Computed values

According to PET-MAD-S 1.6 (machine-learned potential), Pb4SnSe5 (R-3m) has an atomic volume of 29.2 Å³ per atom.

According to GGA-PBEsol, a (100)-oriented ordered Sn0.5Ge0.5O2 surface (P-42_1m) (4.6 Å film) has a calculated smallest direct gap of 2.659 eV.

At the LDA level, ordered InP0.5As0.25Sb0.25 (Pm) shows an atomic volume of 27.7 Å³ per atom.

At the revTPSS level, ordered InBr0.75Cl0.25 (Cm) (remark: doubtful: it includes the strain energy of another functional's geometry) shows a ΔEf of -0.69 eV/atom.